Computed values

RbBaSrO₆I (space group R3), in the CsBaSrO₆I lattice | GGA-PBEsol | lowest ω_opt(Γ) (< 0 if imaginary) 85.13 cm⁻¹ | mean electronic dielectric constant ε∞ 3.207 | static refractive index n(0) averaged over directions 1.791 | refractive index difference ne − no -0.073
NiCo₂In₃ (space group P4/mmm) | HSE | net magnetic moment μ 0.60 μ_B/atom
W₂MnRu (space group Fm3̄m) | r²SCAN (remark: without LO-TO splitting) | highest optical phonon frequency at Γ 166 cm⁻¹
Ti₄IrZn (space group P4/mmm) | HSE | elastic constant C33 175.3 GPa | elastic constant C44 141.4 GPa | νH 0.245 | polycrystalline longitudinal sound velocity 5.966 km/s | aggregate shear-wave velocity VS 3.466 km/s | Debye temperature ΘD from the average sound velocity 457.6 K
KNa₂POS₃ (space group Cm) | SevenNet-l3i5 (machine-learned potential) (remark: without LO-TO splitting) | highest optical phonon frequency at Γ 958 cm⁻¹
ordered HgS₀.₇₅Te₀.₂₅ (space group Amm2) | r²SCAN+D3(BJ)+SOC | formation energy per atom -0.24 eV atom⁻¹
ordered Sn₀.₂₅Si₀.₇₅ (space group P6̄m2) | GGA-PBEsol (remark: doubtful) | orientation-averaged phonon thermal conductivity at 300 K 31.76 W m⁻¹ K⁻¹ | phonon thermal conductivity along the c-axis at 300 K 17.90 W m⁻¹ K⁻¹ | isotopically pure lattice thermal conductivity κ_pure at 300 K, averaged over x, y and z 34.70 W m⁻¹ K⁻¹
InGaSSe2 (space group R3m) | PBEsol+D3 | lowest ω_opt(Γ) (< 0 if imaginary) 33.59 cm⁻¹